First-principles data

monoclinic InGa₄AlAs₆ (space group Cm) by PET-OMat-S (machine-learned potential) => bulk modulus B0 59 GPa
trigonal HfTaNbC₃ (space group P3m1) by LDA => near-Fermi-level density of states (DOS, window half-width ≈ 0.2 eV) 0.273 states/eV per atom
monoclinic CoPtNi₂Si₄ (space group P2₁/m), (001) plane strained biaxially by -1.6% by SevenNet-0 (machine-learned potential) => average volume per atom 12.7 A^3/atom
trigonal Au₃AgIn (space group P3m1), (0001) plane strained biaxially by -2% by PET-OMat-S (machine-learned potential) => strain energy 5.559 meV atom⁻¹, average in-plane stress (tensile positive) -2.106 GPa
C40 CrSi₂, 4.5 GPa by LDA => lowest optical phonon frequency at Γ (imaginary shown as negative) 211.2 1/cm
orthorhombic FeNiB₂ (space group Pmc2₁), -2.25% [100] uniaxial strain, lateral dimensions fixed by SevenNet-l3i5 (machine-learned potential) => strain energy 4.452 meV atom⁻¹, uniaxial stress (+ tensile, − compressive) -7.843 GPa
ZrSnS₂Se₂, two-dimensional structure, +3% in-plane biaxial strain by HSE06 => calculated E_gap 1.09 eV
monoclinic FeCoB₂ (space group P2₁/m) by GGA-PBEsol => average volume per atom 7.7 A^3/atom